DFT results

When an O atom (bonded to 1 In, 2 Ga and 1 Zn at 1.83 to 2.52 Å) in amorphous 1:3:2 indium-gallium-zinc oxide (defect-free quenched configuration #8) is calculated with LAK on r²SCAN geometries (remark: such values missed their lab check; a learned potential made the glass), the ¹⁷O quadrupole coupling C_Q (eQV_zz/h) is -2.04 MHz. When a Cl atom (bonded to Al, and to Ga of the surface; one of 2 alike) of intact adsorbed AlCl3 on bare GaN(10-10) (coverage 1.01 per nm²) is calculated with r²SCAN on r²SCAN+rVV10 geometries (remark: at best metastable, as a reacted form is lower), the net Bader charge of the chlorine atom in the ground state is -0.71 e, the Bader charge of Cl with the core hole (hole charge included) is 0.00 e and the core-hole-induced increase in the adsorbate's Bader electron count (overestimates CT) is 0.25. We ran r²SCAN+rVV10//rev-vdW-DF2 on Al(N(CH3)2)3 adsorbed on Al/Ni-terminated NiAl(110) precovered with 2.4 Me-amd per nm² (1.64 nm² cell, Me-amd: N,N'-dimethylacetamidinate) (remark: the same calculation in rev-vdW-DF2 missed its lab check on clean surfaces) and found that its adsorption energy E_ads (negative = bound) is -1.86 eV and its weakening of adsorption relative to the clean surface (positive if weaker) is 0.90 eV. We ran optB88-vdW//rev-vdW-DF2 on HCN(a) → CH(a) + N(a) on Si-terminated NbSi2(10-12) predosed to a coverage of 3.9 Cl atoms/nm² (periodic surface cell of 1.53 square nanometres) (remark: not checked against measurements) and found that its reaction energy E_rxn, non-interacting separate adsorbates is -1.05 eV. When an H atom (neighbours Zn at 1.73 Å (which has 3 O), Ga at 1.76 Å (4 O); nearest O at 2.48 and 2.51 Å) at an O vacancy with one H 2.8 Å away (charge -1; as H on metal; the missing O was bonded to 2 Ga and 1 Zn; the metals nearest to the vacant site are Ga at 1.5 Å, Ga at 1.5 Å, Zn at 2.6 Å, Ga at 3.5 Å and Zn at 3.5 Å) in amorphous gallium-zinc oxide (2:1 Ga:Zn) is calculated with LAK on r²SCAN geometries (remark: such values missed their lab check, which had only other elements; a learned potential made the glass; metals trap two of the electrons), the quadrupolar coupling C_Q(²H) is -0.036 MHz and the quadrupolar asymmetry is 0.81. When a surface Hf atom (bonded to 5 O, and to O of the adsorbate; 1.1 Å below the adsorbate-free surface's top heavy atom; one of 2 alike) beside intact adsorbed RuO4 on clean m-HfO2(001) (surface coverage 0.95 nm⁻²) is calculated with PBEsol ΔSCF on r²SCAN+rVV10 geometries (remark: its lab check passed, but had no case like this; the surface is metastable, as it has a lower form; a bond of the surface opens; less sure for a transition metal in a compound), the E_B(Hf 4f7/2) − E_B(substrate Hf 4f7/2) is -0.02 eV. When the reaction O-Ta(NMe2)4* + OH → O-Ta(NMe2)3(OH)* + NMe2 (ligand's substitution by a radical; following O-H* + Ta(NMe2)5 → O-Ta(NMe2)4* + HNMe2; the grafted Ta is bonded to one O of the surface) on α-cristobalite SiO2(101) terminated by 4.9 non-geminal single silanol groups per nm² (1.63 nm² simulation cell) is calculated with rev-vdW-DF2//r²SCAN+rVV10 (remark: not checked against measurements; a lower path may exist; an electron probably moves on adsorption; the saddle may be that of another motion; the surface has already gained unpaired spins), the barrier height referenced to the adsorbed state is 1.04 eV and the maximum uphill energy along the full pathway through desorption, from any state to any later one is 1.08 eV. We ran rev-vdW-DF2 on the band of the symmetric C-H stretch of CH3 bonded to N (one mode per cell) at the reacting site after the step O-H* + Hf(NMe2)4 → O-Hf(NMe2)3* + HNMe2 on hydroxylated MgO(111), with 13.1 bridging OH per nm² (0.9 nm² cell) (remark: not checked against measurements; the product may have lower forms) and found that its out-of-plane IR intensity per cell is 34 km/mol. We ran rev-vdW-DF2 on an ordered monolayer of the sulfonic acid C8H18O3S (R-SO3H → RSO3* + ½ H2, R = octyl) on bare Rh(111) (3.22 molecules per nm², 1 per cell) (remark: not checked against measurements) and found that its reaction energy per molecule relative to the uncoated surface and gas-phase molecules (negative = favorable) is -1.64 eV, its energy change per unit area on reaction of the gas with the uncoated surface (negative if energy is released) is -5.3 eV/nm² and its bare-substrate work function is 5.46 eV. When Au in Fm-3m (tensile loading in the [111] direction, uniaxial stress state) is calculated with r2SCAN meta-GGA (remark: not checked against measurements; approximate; only a few wavevectors were tested), the elastic-instability-limited theoretical strength (true stress) is 3.17 GPa and the tensile engineering strain at first instability is 4.5 %. We ran r²SCAN ΔSCF on r²SCAN+rVV10 geometries on an O atom (bonded to H and C) of intact adsorbed acetic acid on bare Si(111), with adatoms and rest atoms (2×2) (coverage 0.65 per nm²) (remark: not checked against measurements; the real surface's full reconstruction is left out; at best metastable, as a reacted form is lower; a bond of the surface opens) and found that its binding-energy shift ΔE_b of the O 1s photoemission peak, taking O attached to both H and C in gas-phase AcOH as zero is -2.45 eV, its initial-state contribution to the O 1s core-level shift relative to O bonded to H and C in gaseous AcOH is -0.21 eV and its final-state term of the O 1s core-level binding energy shift relative to the free AcOH molecule, O bonded to H and C is -2.24 eV. We ran HISS on a Ta-on-Cd substitution in CdTe (spin magnetic moments of 1 and 2 μB in charge states +2 and +1, respectively) and found that its generalized coordinate change ΔQ, charge states +2/+1 is 3.23 amu^½ Å and its maximum displacement of any atom between the q = +2 and q = +1 geometries is 0.08 Å.